{"compound": "(100)-oriented 180° domain boundary in polar orthorhombic Hf0.5Zr0.5O2, space group Pca2_1", "system": "with the tetragonal pattern reversed and the polar layers in register, cations ordered in planes that alternate along c, at -2% biaxial strain across the polar axis", "method": "LDA on r2SCAN+rVV10 geometries", "remark": "not checked against measurements", "EDW [mJ/m²]": 159.1, "coherent wall-motion barrier per step with O passing through the cation plane [mJ/m²]": 63.4}
{"compound": "(100)-oriented 180° domain boundary in polar orthorhombic HfO2, space group Pca2_1", "system": "with the tetragonal pattern reversed and the polar layers in register, strained across the polar axis by 0% along a and -1.5% along b", "method": "HSE06 on r2SCAN+rVV10 geometries", "remark": "not checked against measurements", "EDW [mJ/m²]": 278.6, "coherent wall-motion barrier per step with O passing through the cation plane [mJ/m²]": 37.8}